Within r2SCAN on HSE06 geometries, a C-for-O substitution neighboring a Ta-for-Hf substitution in m-HfO2 (charge +2, spin 1/2, on the O site with 3 Hf at a mean 2.08 Å, about C1 symmetry, nucleus: Ta with 6 O at 1.98 to 2.19 Å and 1 C at 2.05 Å, part of the defect, 2.05 Å from the atom with the most spin) is found to have a net spin on the atom (in its Voronoi cell) of 0.046 electrons. Bi on Si's site next to C on Si's site in diamond cubic Si (Fd-3m) (charge 0, spin 1/2, about C3v symmetry, nucleus: Si with 4 Si at 2.33 to 2.36 Å, 6.46 Å from the atom with the most spin, mean of 3 alike) was studied in HSE, where its net spin on the atom (in its Voronoi cell) equals 0.016 electrons and its net d spin on the atom (in its PAW sphere) equals 0.002 electrons. A Mn-for-Si substitution in 3C-SiC (F-43m) (3C polytype, charge +1, spin 1, about Td symmetry, nucleus: Mn with 4 C at 1.92 Å, part of the defect and with the most spin) was studied in HSE (remark: may be spin-contaminated), where its net spin on the atom (in its Voronoi cell) equals 2.759 electrons, its net s spin on the atom (in its PAW sphere) equals 0.023 electrons, its net p spin on the atom (in its PAW sphere) equals -0.039 electrons and its net d spin on the atom (in its PAW sphere) equals 2.709 electrons. Within DD-PBE0 on HSE06 geometries, Ca on Zr's site next to F on O's site in monoclinic ZrO2 (P21/c) (charge 0, spin 1/2, on the O site with 3 Zr at a mean 2.09 Å, about C1 symmetry, nucleus: Ca with 1 F at 2.23 Å and 6 O at 2.26 to 2.40 Å, part of the defect, 2.36 Å from the atom with the most spin) (remark: this charge is never the stable one) is found to have a net spin on the atom (in its Voronoi cell) of 0.015 electrons.